compound; space group; functional; result
CuNiTi4; P4/mmm; r²SCAN; "modulus of elasticity in shear 59.1 GPa; Young's modulus 156 GPa; Poisson's ratio 0.32; density ρ 5.85 g/cm3; hydrostatic bulk modulus 140 GPa; A^U 0.98"
C10H8BrN; P21/c; r2SCAN+rVV10; "principal EFG component Vzz at the N site -7.97 ×10²¹ V/m²; asymmetry parameter of the electric field gradient at N 0.36; N quadrupolar coupling magnitude 3.94 MHz; maximum nitrogen nuclear quadrupole resonance (NQR) frequency 3.31 MHz; principal EFG component Vzz at the Br site 72.8 ×10²¹ V/m²; asymmetry parameter of the electric field gradient at Br 0.12"